crystal  space group  method  result
monoclinic Ag₇Te₅  C2/m, monoclinic  r2SCAN+rVV10  mean Bader charge on silver atoms 0.19 e; mean Bader charge on tellurium atoms -0.27 e
monoclinic LiCuP₄O₁₂  Cc, monoclinic  r2SCAN  mean Bader charge on lithium atoms 0.93 e; mean Bader charge on copper atoms 1.47 e; mean Bader charge on phosphorus atoms 3.87 e; mean Bader charge on oxygen atoms -1.49 e
BaPdP  P21/c  r2SCAN+rVV10  mean Bader charge on barium atoms 1.30 e; mean Bader charge on palladium atoms -0.47 e; mean Bader charge on phosphorus atoms -0.83 e
tetragonal K₂OsO₂(OH)₄  I4/mmm, tetragonal  r2SCAN  mean Bader charge on potassium atoms 0.86 e; mean Bader charge on osmium atoms 2.71 e; mean Bader charge on oxygen atoms -1.16 e; mean Bader charge on hydrogen atoms 0.63 e
tetragonal YPtSi₃  I4mm, tetragonal  r2SCAN  mean Bader charge on yttrium atoms 1.78 e; mean Bader charge on platinum atoms -2.32 e; mean Bader charge on silicon atoms 0.18 e
hexagonal Ta₂BSb  P6₃/mmc, hexagonal  r2SCAN  mean Bader charge on tantalum atoms 1.31 e; mean Bader charge on boron atoms -1.76 e; mean Bader charge on antimony atoms -0.86 e
orthorhombic perovskite PbRuO₃  Pnma, orthorhombic  r2SCAN  mean Bader charge on lead atoms 1.47 e; mean Bader charge on ruthenium atoms 1.82 e; mean Bader charge on oxygen atoms -1.10 e
EuC6  P63/mmc  r2SCAN  mean Bader charge on europium atoms 1.17 e; mean Bader charge on carbon atoms -0.19 e
monoclinic CdNiPuO₆  C2/c, monoclinic  r2SCAN+U  mean Bader charge on cadmium atoms 1.46 e; mean Bader charge on nickel atoms 1.46 e; mean Bader charge on plutonium atoms 2.75 e; mean Bader charge on oxygen atoms -0.94 e
Sc14HfZr  Amm2  r2SCAN  mean Bader charge on hafnium atoms -3.00 e; mean Bader charge on zirconium atoms -2.21 e
monoclinic RhPd₂Sn₄  C2/m, monoclinic  r2SCAN  mean Bader charge on rhodium atoms -0.76 e; mean Bader charge on palladium atoms -0.66 e; mean Bader charge on tin atoms 0.52 e
monoclinic La₂AgAl₃  Cm, monoclinic  r2SCAN  mean Bader charge on lanthanum atoms 1.29 e; mean Bader charge on silver atoms -1.36 e; mean Bader charge on aluminum atoms -0.41 e
orthorhombic Zr₄MnGa₃  Pmm2, orthorhombic  r2SCAN  mean Bader charge on zirconium atoms 1.28 e; mean Bader charge on manganese atoms -0.98 e; mean Bader charge on gallium atoms -1.38 e
tetragonal La₅Ga₂Bi  I4/mcm, tetragonal  r2SCAN  mean Bader charge on lanthanum atoms 1.05 e; mean Bader charge on gallium atoms -1.75 e; mean Bader charge on bismuth atoms -1.76 e
monoclinic Na₃Ca₂OsO₆  C2/m, monoclinic  r2SCAN  mean Bader charge on sodium atoms 0.87 e; mean Bader charge on calcium atoms 1.54 e; mean Bader charge on osmium atoms 2.22 e; mean Bader charge on oxygen atoms -1.32 e
triclinic C₁₆H₂₆Cl₂N₂O₁₆  P1̄, triclinic  r2SCAN+rVV10  mean Bader charge on carbon atoms 0.42 e; mean Bader charge on hydrogen atoms 0.26 e; mean Bader charge on oxygen atoms -1.13 e; mean Bader charge on nitrogen atoms -1.08 e; mean Bader charge on chlorine atoms 3.30 e